Calculated properties

Calculations on the reaction Hf(NEtMe)4 → HfC12H32N4(H)* (in which the surface's O-H bond parts, with what it took from the surface in brackets; Hf(NEtMe)4 = tetrakis(ethylmethylamido)hafnium) at a full inhibitor layer of acetylacetone (enol) (bound by Hacac + OH* → C5H7O2* + H2O; 3.3 per nm²) on a-HfO$_{2}$ with an OH site density of 6.7 sites/nm² (1.19 nm² cell) with optB88-vdW//r²SCAN+rVV10 (remark: not checked against measurements; one patch of a glass that a learned potential made) yield a transition-state energy (relative to the separated reactants) of 0.37 eV and a shift of the transition-state energy by the inhibitor (inhibited less uninhibited surface, each at its best site) of 2.11 eV.
With CCSD(T)//ωB97X-D3(BJ), we obtain for the gas-phase dissociation Si(nPr)(OMe) → Si(nPr) + OCH3 (remark: not checked against measurements) a bond dissociation energy at 0 K of 4.73 eV.
Calculations on a Cu-for-Ti substitution in rutile (titanium dioxide) (charge 0, spin 3/2, about C1 symmetry, nucleus: O with 2 Ti at 1.87 to 1.98 Å and 1 Cu at 1.97 Å, 1.97 Å from the atom with the most spin, mean of 2 alike) with HSE (remark: a lower, rearranged state exists) yield an isotropic ¹⁷O hyperfine coupling a of -23.4 MHz, an axial ¹⁷O hyperfine coupling b (A∥ = a + 2b) of -6.57 MHz, a quadrupole coupling eQVzz/h of ¹⁷O of -4.14 MHz, a field-gradient asymmetry η of 0.44, a net spin on the atom (in its Voronoi cell) of 0.127 electrons and a net s spin on the atom (in its PAW sphere) of 0.009 electrons.
Calculations on an isolated Ru adatom on Cu(111) whose top layer contains Pb at a fraction of 1/4 with transition-state theory on PBEsol with r²SCAN+rVV10's prefactor (remark: not checked against measurements; the adatom is metastable, as it's lower once it enters or rearranges the surface; functionals disagree on its spin; the added element's arrangement is assumed; the prefactor is assumed, and may be tenfold off) yield a rate per path of exchange with a surface atom (25 °C) of 2.9e-08 s⁻¹, a rate per path of exchange with a surface atom (100 °C) of 0.00030 s⁻¹, a rate per path of exchange with a surface atom (250 °C) of 11 s⁻¹ and a rate per path of exchange with a surface atom (400 °C) of 3800 s⁻¹.
With PBE0-D3(BJ)//ωB97X-D3(BJ), we obtain for gaseous VF4 (name: vanadium tetrafluoride) (remark: not checked against measurements; a structure keeps a stray imaginary mode) a vertical ionization energy of 11.03 eV, an adiabatic ionization energy of 10.56 eV, a vertical electron affinity of 2.15 eV and an adiabatic electron affinity of 2.98 eV.
Calculations on the gas-phase ion-pair formation e⁻ + SiH2=NH → SiHNH⁺ (rearranged) + H⁻ + e⁻ (parent molecule: silanimine) with ωB97M-V//ωB97X-D3(BJ) (remark: not checked against measurements) yield a thermochemical threshold energy at 0 K of 8.42 eV.
Calculations on Mo-site S in the (112)[1$\bar{1}$0] symmetric tilt GB of MoSi$_{2}$ (C11b) (1.22 solute atoms per nm²) with RPBE (remark: not checked against measurements) yield a segregation energy from the same sort of site in bulk MoSi2 (negative if bound) (most stable site) of -1.95 eV.
Calculations on intermetallic MgAg$_{2}$In (Fm$\bar{3}$m) (r2SCAN structure) with r²SCAN + Boltzmann transport with a constant mean free path (remark: not checked against measurements; the lattice has imaginary phonons at 295 K in one or more functionals) yield a transverse orbital magnetoresistance Δρ/ρ (averaged over three axes, with field times mean free path at 100 T nm) of 1.2 %, a transverse orbital magnetoresistance Δρ/ρ (averaged over three axes, with field times mean free path at 1000 T nm) of 26 %, a longitudinal orbital magnetoresistance Δρ/ρ (averaged over three axes, with field times mean free path at 100 T nm) of 0.58 % and a longitudinal orbital magnetoresistance Δρ/ρ (averaged over three axes, with field times mean free path at 1000 T nm) of 17 %.
With transition-state theory on rev-vdW-DF2//r²SCAN+rVV10, we obtain for the reaction O-H* + HfCp2Me2 → O-Hf(C5H5)2Me* + CH4 (HfCp2Me2 = bis(cyclopentadienyl)dimethylhafnium) at a full inhibitor layer of butylphosphonic acid (bound by BuPO3H2 + OH* → PC4H10O3* + H2O; 3.4 per nm²), less one molecule per cell, on a-SiO$_{2}$ with an OH site density of 4.1 sites/nm² (1.45 nm² cell, gas at 10 Pa) (remark: not checked against measurements; a higher saddle may lie on the way; one patch of a glass that a learned potential made; the slab has a lower form; with estimated vibrations) a log10 of the rate constant of the reaction from the adsorbed state in s⁻¹ (250 °C) of 2.4.
Calculations on an O atom (bonded to 3 In; 3.43 Å from the defect) at an O vacancy holding one H (charge +1; as H on metal; the missing O was bonded to 4 In; nearest metals In at 2.1 Å, In at 2.2 Å, In at 2.8 Å, Zn at 3.2 Å and In at 3.2 Å) in amorphous ternary oxide containing indium and zinc in a mole ratio of 1 to 1 with r²SCAN (remark: such values missed their lab check; a learned potential made the glass; includes a lasting rearrangement of the glass) yield a quadrupole coupling C_Q of ¹⁷O of 5.58 MHz and a field-gradient asymmetry η of 0.38.
With r²SCAN, we obtain for vacancy-compensated Mg-doped Pca2₁ Hf$_{0.5}$Zr$_{0.5}$O$_{2}$, Mg on 3.12% of cation sites and vacancies on 1.56% of O sites ((001) film at -1% biaxial strain, one quasi-random Zr16Hf15MgO63 cell) (remark: not checked against measurements) a mean static permittivity (at fixed strain) of 22.7, a static permittivity normal to the film (at fixed strain) of 24.7, a mean optical permittivity of 4.81, a static permittivity along the long axis a (at fixed strain) of 19.6, a static permittivity along b (at fixed strain) of 23.7 and a static permittivity along the polar axis c (at fixed strain) of 24.7.
With r²SCAN+rVV10, we obtain for (Sc, Ta) co-doped monoclinic ZrO$_{2}$ (P21/c) with 12.5% Sc and 12.5% Ta on the cation sites (stress-free, one quasi-random Zr24Sc4Ta4O64 cell) (remark: not checked against measurements) a Hill bulk modulus of 169 GPa and a Hill shear modulus of 93 GPa.